DFT results

Task: estimate the HSE06 + one-dimensional multiphonon theory result for C on O's site next to La on Hf's site in monoclinic HfO2 (space group P21/c) (on the O site with 4 Hf neighbours at a mean 2.20 Å, net spin 1 μB at charge 0 and 0 μB at charge -1) (remark: the host also self-traps holes; other routes probably dominate; such values missed their lab check badly, and real capture can be far faster).
Answer: direct NMP hole capture cross section, 300 K, charge state -1 3.7e-24 cm², direct NMP hole capture cross section, 450 K, charge state -1 9.3e-23 cm², direct multiphonon rate coefficient for hole capture at T = 300 K into the defect with initial charge q = -1 2.5e-17 cm³/s and apparent activation energy E<sub>σ</sub> for hole capture at charge -1, from the cross-section near 300 K 0.18 eV